Calculated properties

Al2Au2Sc in P4/nmm; r²SCAN; permittivity at 633 nm (ε1): -0.67; permittivity at 633 nm (ε2): 15
Pd5TiSb in P4/mmm; r²SCAN; permittivity at 633 nm (ε1): -0.73; permittivity at 633 nm (ε2): 44
In2RhRu in Fm-3m; r²SCAN; permittivity at 633 nm (ε1): 3.3; permittivity at 633 nm (ε2): 20
Ca2CuIn3 in Pmm2; r²SCAN; permittivity at 633 nm (ε1): -9.6; permittivity at 633 nm (ε2): 22
Ga6InMg5 in Immm; r²SCAN; permittivity at 633 nm (ε1): -31; permittivity at 633 nm (ε2): 25
CuHf2B2 in Cmmm; r²SCAN; permittivity at 633 nm (ε1): 1.8; permittivity at 633 nm (ε2): 11
Nb2TaC2 in R-3m; r²SCAN; permittivity at 633 nm (ε1): -0.14; permittivity at 633 nm (ε2): 21
Mg7Sr6 in R-3m; r²SCAN; permittivity at 633 nm (ε1): -11; permittivity at 633 nm (ε2): 5.9
PtSbS in P213; r²SCAN; permittivity at 633 nm (ε1): 7.1; permittivity at 633 nm (ε2): 8.4
Ga2MoHf in Pnma; r²SCAN; permittivity at 633 nm (ε1): 6.7; permittivity at 633 nm (ε2): 20
BaPt3Ge2 in C2/m; r²SCAN; permittivity at 633 nm (ε1): -4.7; permittivity at 633 nm (ε2): 13
FeCr4Nb5 in P4/mmm; r²SCAN; permittivity at 633 nm (ε1): 9.5; permittivity at 633 nm (ε2): 33
PtCu2Se4 in Imma; r²SCAN; permittivity at 633 nm (ε1): 3.6; permittivity at 633 nm (ε2): 17
PtNi3 in Pmmm; r²SCAN; permittivity at 633 nm (ε1): -15; permittivity at 633 nm (ε2): 23
Rh8Zn in I4/mmm; r²SCAN; permittivity at 633 nm (ε1): -29; permittivity at 633 nm (ε2): 31
Pd3Cd2In in Cmmm; r²SCAN; permittivity at 633 nm (ε1): -7.3; permittivity at 633 nm (ε2): 4.5